Simulation summary

## α-cristobalite SiO2(101) with a surface chlorine density of 4.9 nm⁻², etch step (*O)SiCl3 + HCl(g) + H2O(g) → *OH + H2O(g) + SiCl4(g) (HCl breaking the last Si-O back bond, with H2O as the proton's relay; once the site has reacted with 2 HCl), computational cell spanning 1.63 nm² in the surface plane
transition-state theory on r²SCAN+rVV10 results
remark: this method missed its lab check on barriers
base-10 logarithm of the first-order rate constant in s⁻¹ for reaction of the adsorbed reactant at 25 °C: -16.1
base-10 logarithm of the first-order rate constant in s⁻¹ for reaction of the adsorbed reactant at 250 °C: -4.7
base-10 logarithm of the first-order rate constant in s⁻¹ for reaction of the adsorbed reactant at 600 °C: 1.3